amorphous SiO₂ surface carrying 4.1 × 10¹⁴ OH/cm², band of the bend of OH bonded to Si (mixed with the motion of the slab's own bonds; the 3rd highest in wavenumber of 3 such; one mode per cell) at the reacting site before the step O-H* + SiMe2(NMe2)2 → O-SiMe(NMe2)2* + CH4, 1.5 nm² cell / GGA-PBEsol (remark: not checked against measurements; one small patch, and a learned potential made the glass; less sure, as it couples to atoms that were held) / out-of-plane IR intensity per cell: 14 km/mol
gaseous Rh(SiH3)(CO)3, name: tricarbonyl(silyl)rhodium / CCSD(T)//ωB97X-D3(BJ) (remark: not checked against measurements) / ionization energy without geometry relaxation: 8.68 eV / adiabatic ionisation energy: 8.19 eV / vertical first electron affinity: 1.13 eV / AEA: 1.61 eV / vertical detachment energy of the anion: 2.33 eV
wurtzite GaN, F substitutional on N neighboring a Zn substitutional on Ga, charge +1, atom: F with 3 Ga at 2.12 to 2.18 Å and 1 Zn at 2.43 Å, part of the defect / r²SCAN / ground-state Bader charge of F: -0.82 e
diamond-cubic Ge, substitutional Si atom neighboring H in an interstitial position, net spin 0 μB at charge +1 and 1 μB at charge 0 / DD-r2SCAN (remark: one charge is never the lowest (negative U); such values missed their lab check) / Franck–Condon relaxation energy in charge state +1 after a vertical transition from charge state 0: 0.05 eV / Huang–Rhys factor S for relaxation in charge state +1 from the geometry of charge state 0: 2.5 / effective vibrational energy ħΩ of the charge +1 state along the +1/0 configuration coordinate: 18 meV / effective vibrational energy ħΩ of the charge 0 state along the +1/0 configuration coordinate: 16 meV / PL band width W(0 K) for hole capture by the 0 state: 0.07 eV
the Σ7 (0001) twist grain boundary in hcp Hf / PBEsol + SOC + Landauer transport (remark: the same calculation in r2SCAN missed its lab check; may include another fault beside the boundary) / resistance-area product: 2.63 fΩ m² / 1 − T̄ (T̄ = mean electron transmission probability): 60.2 % / G/A (Landauer): 0.2291 ×10¹⁵ S/m²
amorphous In-Ga oxide (In:Ga = 1:1), In atom (neighbours O at 2.06, 2.10 and 2.10 Å; H at 1.68 Å; nearest metal Ga at 3.39 Å; 1.68 Å from the defect) at interstitial H (charge -1; as H on metal; nearest metals In at 1.7 Å, Ga at 2.7 Å, In at 2.8 Å, Ga at 2.8 Å and Ga at 3.4 Å) / HSE06 on r2SCAN geometries (remark: such values missed their lab check, which had only other elements; a learned potential made the glass; usually not the lowest form at this charge) / C_Q (e²qQ/h) of ¹¹⁵In: -467 MHz / quadrupole asymmetry parameter η: 0.19
amorphous Si3N4 with 4.3 F and 4.3 NH per nm², Cl atom (bonded to Zr; one of 4 alike) of intact adsorbed ZrCl4, coverage 0.86 per nm² / r2SCAN ΔSCF on r2SCAN+rVV10 geometries (remark: its lab check passed, but had no case like this; one small patch, and a learned potential made the glass; the surface is metastable, as it has a lower form) / binding energy Eb of the chlorine 2p3/2 level with respect to the vacuum level of the surface without adsorbates (calibrated to one measured line): 203.88 eV
dissociation of Al(CH₃CH(CH₂)CH₃)Cl₂* into AlCl₂* and CH₃CH(CH₂)CH₃* on Al-terminated NiAl(100) / harmonic transition-state theory on optB88-vdW//rev-vdW-DF2 (remark: the same calculation in rev-vdW-DF2 missed its lab check on barriers; the barrier may be far too high, as the top wasn't joined to the reactant; no saddle, as the path falls straight to the products) / log10(kf/s⁻¹) at 200 °C: 6.7 / log10(kf/s⁻¹) at 300 °C: 7.7 / log10(kf/s⁻¹) at 400 °C: 8.5 / base-10 logarithm of the per-site reverse rate constant in s⁻¹ at 300 °C and unit coverages: 7.9 / base-10 logarithm of the reactive sticking coefficient at 300 °C: 0.0
one antimony atom on free-standing monolayer 1H-MoTe₂ with one molybdenum vacancy / HSE06+rVV10 on r2SCAN+rVV10 geometries (remark: not checked against measurements; a trap on the path costs more to leave; leaving the opening costs more) / ΔE‡ for passage through the sheet, relative to the landing site: 0.85 eV
baddeleyite (ZrO₂), Os substitutional on Zr, charge -3, spin 1/2, about C1 symmetry, nucleus: Zr with 7 O at 2.05 to 2.36 Å, 3.65 Å from the atom with the most spin / HSE (remark: hardly checked against measurements for such a metal; this charge is never the stable one; the isotropic part is numerically unsure by about 3 MHz; the isotropic part lacks core polarization) / a_iso(⁹¹Zr): -5.26 MHz
WC (P6̄m2, No. 187), B in an interstitial position, most stable site, B next to 3 C, B taken from B2H6 with release of H2 / r²SCAN (remark: not checked against measurements) / solution energy E_sol excluding zero-point energy: 0.95 eV / E_sol (with ZPE): 0.65 eV
bare CoSi2(111), ending in a Si-Co-Si trilayer, ordered monolayer of the carboxylic acid C11H5F17O2 (R-COOH → RCOO* + ½ H2, R = 1H,1H,2H,2H-perfluorodecyl) / r2SCAN+rVV10 on rev-vdW-DF2 geometries (remark: not checked against measurements; a small difference, which magnifies errors) / incremental reaction energy per added molecule (2.34 → 2.73 nm⁻², negative if exothermic): -1.2 eV / incremental reaction energy per added molecule (2.73 → 3.28 nm⁻², negative if exothermic): -3.1 eV